Calculated properties

DFT (r2SCAN) gives CsO$_8$S$_2$Sc (P$\bar{3}$m1, no. 164) a 2p-projected electron count per O site in the occupied bands of 4.9 and a band center ε_2p − E$_{VBM}$ of occupied O states of -2.73 eV. DFT (r2SCAN) gives intermetallic VCoNiIr (Pmmm, no. 47) a 3d-projected electron count per V site in the occupied bands of 3.9, an occupied V 3d band centre relative to E$_F$ of -2.93 eV, a 3d-projected electron count per Co site in the occupied bands of 7.8, an occupied Co 3d band centre relative to E$_F$ of -2.66 eV, a 3d-projected electron count per Ni site in the occupied bands of 8.8 and an occupied Ni 3d band centre relative to E$_F$ of -2.43 eV.